shorted metal-ferroelectric-metal structure of Pca2_1 Hf0.5Zr0.5O2(111) with Ru(0001) as top and bottom electrodes, 6 cation planes thick, ordered alloy, at +1% biaxial strain, hcp Ru strained to fit the film, abrupt single-domain model, polarization counted from cubic fluorite, at the interface that the polarization points toward | r²SCAN+rVV10 (remark: not checked against measurements) | number of contacts from film Hf to electrode Ru, normalized by interface area: 13.0 per nm² | min. contact length (film Hf to electrode Ru): 3.01 Å | mean contact distance d(Hf_film–Ru_electrode): 3.29 Å